Computed values

Si(110) with a monolayer of H (one on each outermost Si atom), etch step (*Si)(*SiH)2SiF + HF(g) + HF(g) → (*Si)(*SiH)SiF2 + *SiH2 + HF(g) (HF breaking the Si-Si chain bond, with a second HF as the proton's relay), 1.25 nm² cell; r²SCAN+rVV10 (remark: this method missed its lab check on barriers; a lower path may exist); Ea (from the adsorbed state) 2.01 eV; transition state energy ETS referenced to the free reactants 1.27 eV; reverse activation energy relative to the adsorbed products 1.96 eV
methylated amorphous SiO2 (a model of SiOCH), with 2.8 Si-CH3 and 1.4 OH per nm², carrying the product of Ru(chd)(CO)3 → Ru(chd)(CO)2* + CO, reaction Ru(chd)(CO)2* + H2 → Ru(chd)(CO)(H2)* + CO, 1.45 nm² cell; rev-vdW-DF2//r²SCAN+rVV10 (remark: not checked against measurements; an approximate top, which may be no true saddle; an unconfirmed saddle; one patch of a glass that a learned potential made; the slab may have a lower form); activation barrier relative to the adsorbed state 1.42 eV; ΔETS (vs. separated reactants) 1.33 eV
amorphous Al2O3 with 7.2 OH per nm², carrying the product of O-H* + RuO4 → O-RuO3(OH)*, reaction RuO3(OH)* + H2 → (RuO3(OH)·H2)* (with its H-H bond parted), 1.11 nm² cell; rev-vdW-DF2//r²SCAN+rVV10 (remark: not checked against measurements; one patch of a glass that a learned potential made; the slab has a lower form); activation barrier relative to the adsorbed state 0.15 eV; ΔETS (vs. separated reactants) 0.04 eV; ΔE_rxn (separated reactants → adsorbed products) -3.10 eV
clean Ge(001)-(2×1), reaction PH3(g) → PH2* + H* (dissociative adsorption; PH2 goes to the Ge atom and H to the Sn atom) at the two atoms of one dimer (bare Ge and bare Sn), 2.56 nm² cell; RPBE//r²SCAN+rVV10 (remark: r2SCAN+rVV10 missed its lab check on barriers); Ea from the adsorbed state 1.10 eV; relative energy of the transition state (zero = separated reactants) 0.68 eV; backward reaction barrier 1.14 eV
clean silicon (001) 2×1 surface under an equibiaxial in-plane strain of −3.0%, reaction Ge (adatom) + Si (top layer) → Ge (top layer) + Si (adatom) (an adatom's exchange into the top layer), 2.22 nm² cell; rev-vdW-DF2//r²SCAN+rVV10 (remark: not checked against measurements; a spin crossing wasn't calculated; a structure isn't fully relaxed; its electronic state is in doubt); Ea 1.21 eV; backward reaction barrier 0.88 eV
bare MgO(100), etch step Cl2(g) → Cl (on 1 Mg) + Cl (on 1 O) (Cl2 breaking its Cl-Cl bond), 1.41 nm² cell; rev-vdW-DF2//r²SCAN+rVV10 (remark: not checked against measurements; a lower path may exist); Ea (from the adsorbed state) 0.91 eV; transition state energy ETS referenced to the free reactants 0.21 eV; ΔE‡_rev 0.07 eV
amorphous AlOF, ligand transfer F* + Si(CH3)4 → CH3* + SiF(CH3)3, which hands CH3 to a top Al atom (originally bonded to 4 F and 2 O), 1.39 nm² cell; r²SCAN+rVV10 (remark: this method missed its lab check on barriers; one site of one small amorphous model; the starting site has a lower form); Ea from the adsorbed state 2.04 eV; apparent activation barrier relative to the separated reactants 1.42 eV; reverse activation energy from the adsorbed products 1.01 eV; overall activation energy with desorption included, taken as the largest climb from any state to a later one 2.04 eV
phosphosilicate glass (PSG) with P:Si = 1:8 (Si32P4O74 model), reaction P=O + NH3 → P(NH2)-OH of one molecule with one P=O bond, mean over 3 typical bonds; r²SCAN on r²SCAN+rVV10 geometries (remark: barely checked against measurements; the glass is a bond-switching model; probably about 0.2 eV too low, to judge by coupled cluster on molecules; at some sites it includes the molecule's move from another atom, where it may react more easily); reaction barrier measured from the molecule's most stable state beside the bond 1.85 eV